| crystal | space group | system | functional | remark | result |
|---|---|---|---|---|---|
| SrCa2La | P4/mmm | - | GGA-PBEsol | - | electronic density of states near the Fermi level (within about 0.4 eV) 1.490 states/eV per atom; G_VRH 11.19 GPa; Hill-averaged Young's modulus 28.25 GPa; mixing enthalpy with respect to Pm-3m SrCa and Pm-3m CaLa 29.73 meV per atom |
| monoclinic GaAl5As2P4 | Cm, no. 8 | - | r²SCAN | - | electronic density of states near the Fermi level (within about 0.4 eV) 0.191 states/eV per atom |
| rhombohedral PtCoO2 | R-3m, no. 166 | neutral vacancy on the cobalt sublattice (V_Co), cell size N_atoms = 28 | GGA-PBEsol | doubtful: the average over energy may be far from the value at the Fermi level itself, and can even change the other way | electronic density of states near the Fermi level (within about 0.4 eV) 0.488 states/eV per atom |
| W2GeSi3 | Fdd2 | Ga substituting for Si (next to 3 Ge, 2 Si and 5 W), 1 in 12 | LDA | - | electronic density of states near the Fermi level (within about 0.4 eV) 0.193 states/eV per atom |
| VMoSTe3 | P3m1 | - | vdW-DF-cx | - | electronic density of states near the Fermi level (within about 0.4 eV) 0.348 states/eV per atom; spin polarisation of the electronic states near the Fermi level -17.05 %; maximum atom-resolved spin moment 0.987 μB |
| rhombohedral Hf2CN | R-3m, no. 166 | neutral vacancy on the hafnium sublattice (V_Hf) (next to 6 C), cell size N_atoms = 32 | GGA-PBEsol | - | electronic density of states near the Fermi level (within about 0.4 eV) 0.186 states/eV per atom |
| trigonal PtCu3Al6 | P3m1, no. 156 | neutral aluminum on the copper site (Al_Cu) (site 2 of 3), cell size N_atoms = 30 | LAK | - | electronic density of states near the Fermi level (within about 0.4 eV) 0.243 states/eV per atom |
| orthorhombic GaAlNP | Pmm2, no. 25 | zinc atom occupying a gallium lattice site (Zn_Ga), on 1 of 8 sublattice sites | r²SCAN | - | electronic density of states near the Fermi level (within about 0.4 eV) 0.114 states/eV per atom |
| rhombohedral InBP2 | R3m, no. 160 | neutral hydrogen at an interstitial site (H_i), cell size N_atoms = 28 | r²SCAN | - | electronic density of states near the Fermi level (within about 0.4 eV) 0.176 states/eV per atom |
| rhombohedral HfZr4N5 | R-3m, no. 166 | oxygen atom occupying a nitrogen lattice site (O_N) (site 3 of 3), 6.67% O doping | optB88-vdW | - | electronic density of states near the Fermi level (within about 0.4 eV) 0.339 states/eV per atom |
| monoclinic W3MoGeSi7 | Pm, no. 6 | - | LDA | - | electronic density of states near the Fermi level (within about 0.4 eV) 0.145 states/eV per atom |
| orthorhombic platinum silicide | - | neutral vacancy on the silicon sublattice (V_Si), cell size N_atoms = 32 | GGA-PBEsol | - | electronic density of states near the Fermi level (within about 0.4 eV) 0.226 states/eV per atom |
| L12 VIr3 | - | - | GGA-PBEsol | - | electronic density of states near the Fermi level (within about 0.4 eV) 0.667 states/eV per atom |
| orthorhombic NbPt2Si3 | Pmc2_1, no. 26 | neutral native niobium interstitial (Nb_i), cell size N_atoms = 24 | GGA-PBEsol | - | electronic density of states near the Fermi level (within about 0.4 eV) 0.223 states/eV per atom |
| tetragonal ruthenium aluminide | P4/mmm, no. 123 | gallium atom occupying an aluminum lattice site (Ga_Al), -2.4% biaxial strain in the (001) plane, 1/16 doping | GGA-PBE | - | electronic density of states near the Fermi level (within about 0.4 eV) 0.704 states/eV per atom |
| orthorhombic Nb6Si2CN3 | Amm2, no. 38 | - | GGA-PBE | - | electronic density of states near the Fermi level (within about 0.4 eV) 0.496 states/eV per atom |
| trigonal Ag2AuSn | P3m1, no. 156 | - | GGA-PBEsol | doubtful | electronic density of states near the Fermi level (within about 0.4 eV) 0.313 states/eV per atom |
| monoclinic ZrTi3Si4 | Pm, no. 6 | neutral titanium on the zirconium site (Ti_Zr), cell size N_atoms = 32 | GGA-PBE | - | electronic density of states near the Fermi level (within about 0.4 eV) 0.424 states/eV per atom |
| Ba3N | P63/mcm | La substituting for Ba, 1 in 18 | AM05 | - | electronic density of states near the Fermi level (within about 0.4 eV) 0.929 states/eV per atom |
| tetragonal copper(II) oxide | P4_2/mmc, no. 131 | nitrogen atom occupying an oxygen lattice site (N_O), 6.25% N doping | WC | - | electronic density of states near the Fermi level (within about 0.4 eV) 0.536 states/eV per atom |
| CoSi2 | I4/mmm | Ge substituting for Si, under +1% of biaxial strain in the (001) plane, 1 in 16 | GGA-PBE | - | electronic density of states near the Fermi level (within about 0.4 eV) 0.358 states/eV per atom |
| monoclinic nickel ditelluride | C2/m, no. 12 | - | optB88-vdW | - | electronic density of states near the Fermi level (within about 0.4 eV) 0.520 states/eV per atom |
| orthorhombic ZrTiSi2 | Pmn2_1, no. 31 | - | GGA-PBEsol | - | electronic density of states near the Fermi level (within about 0.4 eV) 0.369 states/eV per atom |
| nickeline (nickel arsenide) | P6_3/mmc, no. 194 | (11-20) surface plane, 3.6 Å thick layer | GGA-PBE | - | electronic density of states near the Fermi level (within about 0.4 eV) 0.549 states/eV per atom |